Simulation summary

TaNb6In in Pm-3 was studied in DFT (r2SCAN), where its computed bandgap equals 0.00 eV.

Cs₃InO₃ in P2₁/c was studied in hybrid DFT (HSE06), where its computed bandgap equals 3.76 eV.

Within hybrid DFT (HSE06), KPaTeO₆ in P3̄1c is found to have a computed bandgap of 4.53 eV.

FrKMnCl4 in P21/m was studied in r2SCAN+U+rVV10, where its computed bandgap equals 4.48 eV.

Na₃Sc₃IrO₈ in R3̄m was studied in hybrid DFT (HSE06), where its computed bandgap equals 1.26 eV.

Within hybrid DFT (HSE06), Cs₂TiI₄Cl₂ in C2/m is found to have a computed bandgap of 1.96 eV.

Sr₂NpSe₄ in Pbam was studied in hybrid DFT (HSE06), where its computed bandgap equals 2.20 eV.

Fr₃TcO₃ in P2₁/m was studied in hybrid DFT (HSE06), where its computed bandgap equals 2.24 eV.

Within r2SCAN+rVV10, KYPdCl₆ in P312 is found to have a computed bandgap of 1.55 eV.

Within DFT (r2SCAN), Sc4C2SbS in P-6m2 is found to have a computed bandgap of 0.00 eV.

Within hybrid DFT (HSE06), Zn₂AsCl in I4̄2d is found to have a computed bandgap of 2.26 eV.

Within GW (G₀W₀@r2SCAN), Zn2GeSiN4 in I-4 is found to have a computed bandgap of 4.28 eV.

RbLiPuCl₆ in P3̄1c was studied in hybrid DFT (HSE06), where its computed bandgap equals 2.91 eV.

Within hybrid DFT (HSE06), LiSr3Os2O9 in P-3m1 is found to have a computed bandgap of 0.00 eV.

C₂₆H₄₀P₂ in P1̄ was studied in hybrid DFT (HSE06), where its computed bandgap equals 4.46 eV.

FeAlCrO₄ in C2/c was studied in r2SCAN+U, where its computed bandgap equals 2.06 eV.

MnHfF6 in Fm-3m was studied in hybrid DFT (HSE06), where its computed bandgap equals 6.19 eV.

Tl₂NiAsF₆ in P1̄ was studied in r2SCAN+U, where its computed bandgap equals 1.23 eV.

Within DFT (r2SCAN), Hf₂ZrCo₄Si₄ in Immm is found to have a computed bandgap of 0.00 eV.

RbTl₂UBr₆ in R3 was studied in hybrid DFT (HSE06), where its computed bandgap equals 3.06 eV.

HfPd₅ in C2/m was studied in DFT (r2SCAN), where its computed bandgap equals 0.00 eV.

MnGeF₆ in P2₁/c was studied in r2SCAN+U, where its computed bandgap equals 4.03 eV.

Sr₂HgO₂Br₂ in C2/m was studied in hybrid DFT (HSE06), where its computed bandgap equals 4.59 eV.

SrZnOS in P212121 was studied in hybrid DFT (HSE06), where its computed bandgap equals 3.97 eV.

Within DFT (r2SCAN), Sc₃Al₂Ge₄ in C2/m is found to have a computed bandgap of 0.00 eV.

Within hybrid DFT (HSE06), Pt₅Zn₂Si in Pbam is found to have a computed bandgap of 0.00 eV.

Within r2SCAN+rVV10, CsCuI₂Cl₆ in P1̄ is found to have a computed bandgap of 0.00 eV.

Within DFT (r2SCAN), ThGaAl in P6̄m2 is found to have a computed bandgap of 0.00 eV.

Within hybrid DFT (HSE06), double perovskite Sr₂TmSbO₆ (remark: 4f levels left out) is found to have a computed bandgap of 5.69 eV.

Within hybrid DFT (HSE06), Na₃TcCl₇ in Cm is found to have a computed bandgap of 3.18 eV.

BaNi₂Sb₂ in P2₁/m was studied in DFT (r2SCAN), where its computed bandgap equals 0.00 eV.

Rb₂PbCdF₆ in Fm3̄m was studied in hybrid DFT (HSE06), where its computed bandgap equals 4.93 eV.